DFT results

crystal; symmetry; system; theory; remark; result
monoclinic PdS₂O₈; C2/m, monoclinic; n-type conduction; r²SCAN with spin–orbit coupling; The undoped crystal's own electrons and holes change the coefficient by 10 μV/K or more up to 10¹⁸ per cm³ at 900 K, and the second set's often at heavier doping and lower temperature too. Those values hang on the gap, and on giving electrons and holes the same relaxation time. r2SCAN usually makes a gap too narrow. HSE06 gives these bands a gap of 2.83 eV; "thermopower S with 1e+18 carriers/cm³ at 300 K -657 μV K⁻¹; thermopower S with 1e+19 carriers/cm³ at 300 K -460 μV K⁻¹; thermopower S with 1e+20 carriers/cm³ at 300 K -266 μV K⁻¹; thermopower S with 1e+21 carriers/cm³ at 300 K -106 μV K⁻¹"
monoclinic GaZnAgTe₃; Cm, monoclinic; n-type conduction; r²SCAN with spin–orbit coupling; The undoped crystal's own electrons and holes change the coefficient by 10 μV/K or more up to 10¹⁸ per cm³ at 600 K and up to 10¹⁹ at 900 K, and the second set's often at heavier doping and lower temperature too. Those values hang on the gap, and on giving electrons and holes the same relaxation time. r2SCAN usually makes a gap too narrow. HSE06 gives these bands a gap of 0.83 eV; "thermopower S with 1e+18 carriers/cm³ at 300 K -233 μV K⁻¹; thermopower S with 1e+19 carriers/cm³ at 300 K -136 μV K⁻¹; thermopower S with 1e+20 carriers/cm³ at 300 K -69 μV K⁻¹"
triclinic V₂Ba₂O₇; P1̄, triclinic; n-type conduction; HSE06 with spin–orbit coupling; The electrons are so heavy that they may hop rather than move in bands, which the calculation assumes; "thermopower S with 1e+18 carriers/cm³ at 300 K -731 μV K⁻¹; thermopower S with 1e+19 carriers/cm³ at 300 K -532 μV K⁻¹; thermopower S with 1e+20 carriers/cm³ at 300 K -334 μV K⁻¹; thermopower S with 1e+21 carriers/cm³ at 300 K -140 μV K⁻¹"
SrPS4; P-1; electrons; HSE06 with spin–orbit coupling; -; "thermopower S with 1e+18 carriers/cm³ at 300 K -644 μV K⁻¹; thermopower S with 1e+19 carriers/cm³ at 300 K -447 μV K⁻¹; thermopower S with 1e+20 carriers/cm³ at 300 K -260 μV K⁻¹; thermopower S with 1e+21 carriers/cm³ at 300 K -93 μV K⁻¹"
orthorhombic InScS₃; Cmc2₁, orthorhombic; n-type conduction; HSE06 with spin–orbit coupling; -; "thermopower S with 1e+18 carriers/cm³ at 300 K -592 μV K⁻¹; thermopower S with 1e+19 carriers/cm³ at 300 K -396 μV K⁻¹; thermopower S with 1e+20 carriers/cm³ at 300 K -220 μV K⁻¹; thermopower S with 1e+21 carriers/cm³ at 300 K -78 μV K⁻¹"
orthorhombic Li₄CaB₂O₆; Pnnm, orthorhombic; hole transport; r²SCAN with spin–orbit coupling; The holes are so heavy that they may hop rather than move in bands, which the calculation assumes; "thermopower S with 1e+18 carriers/cm³ at 300 K 845 μV K⁻¹; thermopower S with 1e+19 carriers/cm³ at 300 K 647 μV K⁻¹; thermopower S with 1e+20 carriers/cm³ at 300 K 448 μV K⁻¹; thermopower S with 1e+21 carriers/cm³ at 300 K 249 μV K⁻¹"
orthorhombic Bi₂MgSr₂; Cmc2₁, orthorhombic; n-type conduction; r²SCAN with spin–orbit coupling; The undoped crystal's own electrons and holes change the coefficient by 10 μV/K or more up to 10¹⁸ per cm³ at 600 K and up to 10¹⁹ at 900 K, and the second set's often at heavier doping and lower temperature too. Those values hang on the gap, and on giving electrons and holes the same relaxation time. r2SCAN usually makes a gap too narrow. HSE06 gives these bands a gap of 0.47 eV; "thermopower S with 1e+18 carriers/cm³ at 300 K -392 μV K⁻¹; thermopower S with 1e+19 carriers/cm³ at 300 K -202 μV K⁻¹; thermopower S with 1e+20 carriers/cm³ at 300 K -61 μV K⁻¹"
orthorhombic Sn₂Ba₃O₇; Cmmm, orthorhombic; hole transport; r²SCAN with spin–orbit coupling; -; "thermopower S with 1e+18 carriers/cm³ at 300 K 640 μV K⁻¹; thermopower S with 1e+19 carriers/cm³ at 300 K 442 μV K⁻¹; thermopower S with 1e+20 carriers/cm³ at 300 K 254 μV K⁻¹; thermopower S with 1e+21 carriers/cm³ at 300 K 134 μV K⁻¹"